Simulation summary

## AlN, Ta dopant on an Al site (Ta_Al), charge -1, spin 3/2, about Cs symmetry, nucleus: Al with 4 N at 1.85 to 1.91 Å, 3.34 Å from the atom with the most spin
DD-PBE0 on HSE06 geometries results
remark: sensitive to the k-mesh; the isotropic part lacks core polarization
²⁷Al Fermi contact coupling A_iso: 11.2 MHz
b(²⁷Al) = (A_∥ − A_iso)/2: 0.66 MHz